Computed values

| Crystal | System | Functional | Remark | 298 K enthalpy referenced to the isolated reactants [kJ mol⁻¹] |
|---|---|---|---|---|
| pre-reactive complex for gas-phase ligand exchange between InH2Cl and AlH3 to form InH3 and AlH2Cl | multiplicity = 1 | PBE0-D3(BJ)//ωB97X-D3(BJ) | not checked against measurements | -101.8 |
| product complex of the gas-phase protolysis Nb((CH3)3CN)(N(CH3)2)3 + H2O2 → Nb((CH3)3CN)(N(CH3)2)2(OOH) + HN(CH3)2 | multiplicity = 1 | ωB97M-V//ωB97X-D3(BJ) | not checked against measurements | -127.2 |
| reactant complex of the gas-phase abstraction MoH2(EtCp)2 + CH3 → MoH(EtCp)2 + CH4 | doublet state | PBE0-D3(BJ)//ωB97X-D3(BJ) | not checked against measurements | -2.3 |
| reactant complex of the gas-phase abstraction Ir(EtCp)(CO)2 + OH → Ir(cyclo[C(CHCH3)CHCHCHCH])(CO)2 + H2O | doublet state | PBE0-D3(BJ)//ωB97X-D3(BJ) | not checked against measurements | -60.7 |
| product complex of the vapor-phase ligand redistribution CrO2Cl2 + AlI3 → CrO2ClI + AlClI2 | multiplicity = 1 | r2SCAN-D4//ωB97X-D3(BJ) | not checked against measurements | -119.8 |
| the reactant complex of the gas-phase reaction Mo(MeCp)(CO)2(NO) + Si(NH2)4 → Mo(NHSi(NH2)3)(CO)2(NO) + MeCpH | singlet; second reactant: a molecular model of an amino group; surface modeled: silicon nitride; MeCpH: 1-methylcyclopentadiene | ωB97M-V//ωB97X-D3(BJ) | not checked against measurements | -21.2 |
| product complex of the vapor-phase ligand redistribution Nb(CH3)2Cl3 + Al(CH3)3 → Nb(CH3)3Cl2 + Al(CH3)2Cl | multiplicity = 1 | r2SCAN-D4//ωB97X-D3(BJ) | not checked against measurements | -70.9 |
| reactant complex (RC) of the protolysis Rh(NH2)2Cl(g) + NH3(g) → Rh(NH2)3(g) + HCl(g) | multiplicity = 1 | PW6B95-D3(BJ)//ωB97X-D3(BJ) | not checked against measurements | -59.5 |
| product complex of the vapor-phase ligand redistribution RuOF4 + GeH4 → RuH(O)F3 + GeH3F | multiplicity = 1 | ωB97M-V//ωB97X-D3(BJ) (ωB97X-V for some structures) | not checked against measurements | -136.5 |
| pre-reactive complex for gas-phase ligand exchange between HfHF3 and AlH3 to form HfH2F2 and AlH2F | multiplicity = 1 | PW6B95-D3(BJ)//ωB97X-D3(BJ) | not checked against measurements | -143.8 |
| reactant complex (RC) of the protolysis ScCl3(g) + CH3SH(g) → Sc(CH3S)Cl2(g) + HCl(g) | multiplicity = 1 | PW6B95-D3(BJ)//ωB97X-D3(BJ) | not checked against measurements | -108.9 |
| product complex of the vapor-phase ligand redistribution Mo(C2H5)Cl3 + Zn(C2H5)2 → Mo(C2H5)2Cl2 + Zn(C2H5)Cl | 2S+1 = 3 | PBE0-D3(BJ)//ωB97X-D3(BJ) | not checked against measurements | -118.8 |
| reactant complex of the gas-phase oxidative addition Ir(Me-amd)(CO)2 + SiH2Cl2 → Ir(Me-amd)(SiH2Cl)Cl(CO)2 | singlet; Me-amd: N,N'-dimethylacetamidinate | PBE0-D3(BJ)//ωB97X-D3(BJ) | not checked against measurements | -24.5 |
| product complex of the vapor-phase ligand redistribution InF3 + SiH(CH3)3 → InHF2 + SiF(CH3)3 | multiplicity = 1 | PW6B95-D3(BJ)//ωB97X-D3(BJ) | not checked against measurements | -205.6 |
| reactant complex (RC) of the protolysis ReCl5(g) + N2H4(g) → Re(NH2NH)Cl4(g) + HCl(g) | 2S+1 = 3 | ωB97M-V//ωB97X-D3(BJ) (ωB97X-V for some structures) | not checked against measurements; strong spin-orbit coupling is left out | -132.2 |
| the reactant complex of the gas-phase ligand exchange GaH2(C2H5) + AlH3 → GaH3 + AlH2(C2H5) | singlet | PBE0-D3(BJ)//ωB97X-D3(BJ) | not checked against measurements | -136.5 |
| product complex of the gas-phase ligand exchange MoO2(acac)2 + Al(CH3)3 → MoO2(acac)(CH3) + Al(acac)(CH3)2 | singlet; acac: acetylacetonate | ωB97M-V//ωB97X-D3(BJ) | not checked against measurements | -170.6 |
| product complex of the gas-phase ligand exchange Ir(CH2CHCHCH2)Cp + Al(CH3)3 → Ir(CH2CHCHCH2)(CH3) + Al(CH3)2Cp | multiplicity = 1 | PBE0-D3(BJ)//ωB97X-D3(BJ) | not checked against measurements | 16.6 |
| intermediate of the gas-phase ligand exchange Hf(N(CH3)2)4 + SiH2Cl2 → Hf(N(CH3)2)3Cl + SiH2ClN(CH3)2 | singlet, with both the reactant and the product bonds | ωB97M-V//ωB97X-D3(BJ) | not checked against measurements | -56.4 |
| the product complex of the gas-phase ligand exchange Ni(CH2CHCH2)Cp + SiH(CH3)3 → NiHCp + Si(CH2CHCH2)(CH3)3 | singlet | PBE0-D3(BJ)//ωB97X-D3(BJ) | not checked against measurements | -21.9 |
| reactant-side minimum of the gas-phase protolysis Ni(acetylacetonate)2 + HN(CH3)2 → Ni(N(CH3)2)(acetylacetonate) + acetylacetone | triplet; Hacac: acetylacetone (enol), acac: acetylacetonate | PBE0-D3(BJ)//ωB97X-D3(BJ) (ωB97X-V for some structures) | not checked against measurements; a ground state's spin is unsure | -86.9 |
| intermediate of the gas-phase ligand exchange Rh(C2H4)2(acac) + GeH4 → RhH(C2H4)2 + GeH3OC(CH3)(CHC(CH3)(O)) | singlet, whose only reacting bonds are the old Rh-O and the new Rh-H; acac: acetylacetonate | r2SCAN-D4//ωB97X-D3(BJ) | not checked against measurements | -10.3 |
| pre-reactive complex for gas-phase ligand exchange between Al(CH3)2Cl and SiH(CH3)3 to form AlH(CH3)2 and SiCl(CH3)3 | multiplicity = 1 | PBE0-D3(BJ)//ωB97X-D3(BJ) | not checked against measurements | -42.8 |
| reactant complex (RC) of the protolysis In(CH3O)2Cl(g) + CH3OH(g) → In(CH3O)3(g) + HCl(g) | multiplicity = 1 | PBE0-D3(BJ)//ωB97X-D3(BJ) | not checked against measurements | -77.7 |
| reactant complex of the gas-phase oxygen transfer Mo(EtCp)2 + N2O → MoO(EtCp)2 + N2 | 2S+1 = 3 | ωB97M-V//ωB97X-D3(BJ) | not checked against measurements | -9.8 |
| product complex of the vapor-phase ligand redistribution Al(CH3)2Cl + SnCl4 → Al(CH3)Cl2 + Sn(CH3)Cl3 | multiplicity = 1 | PBE0-D3(BJ)//ωB97X-D3(BJ) | not checked against measurements | -151.2 |
| intermediate in the gas-phase exchange of ligands between RuHCl(CO)3 and BH3 to give RuH2(CO)3 and BH2Cl | singlet, with both the reactant and the product bonds | r2SCAN-D4//ωB97X-D3(BJ) | not checked against measurements | -154.3 |
| intermediate species in the vapor-phase oxidative addition CoH(PF3)3 + H2 → CoH3(PF3)3 | singlet, with both the reactant and the product bonds | ωB97M-V//ωB97X-D3(BJ) (ωB97X-V for some structures) | not checked against measurements | -87.0 |
| product-side complex in the gas-phase protolytic ligand exchange Pt(CH3O)F5 + CH3OH → Pt(CH3O)2F4 + HF | 2S+1 = 3 | PW6B95-D3(BJ)//ωB97X-D3(BJ) | not checked against measurements; a species has a lower, rearranged form; strong spin-orbit coupling is left out | -152.0 |
| pre-reactive complex for the oxidative addition reaction MoCl4 + H2S → MoH(SH)Cl4 in the gas phase | 2S+1 = 3 | PBE0-D3(BJ)//ωB97X-D3(BJ) | not checked against measurements | -50.3 |
| reactant complex (RC) of the protolysis In(CH3)3(g) + CH3CH2OH(g) → In(CH3CH2O)(CH3)2(g) + CH4(g) | multiplicity = 1 | ωB97M-V//ωB97X-D3(BJ) | not checked against measurements | -50.9 |
| reactant complex (RC) of the protolysis Sn(OH)3Cl(g) + H2O(g) → Sn(OH)4(g) + HCl(g) | multiplicity = 1 | PW6B95-D3(BJ)//ωB97X-D3(BJ) | not checked against measurements | -47.2 |